First-principles data

orthorhombic barium strontium silicide (BaSrSi) in #62, (100) face, film thickness 8.4 Å; SG4 (remark: doubtful: the gap is so narrow that the bands may be crossed or inverted); computed E_gap: 0.1 eV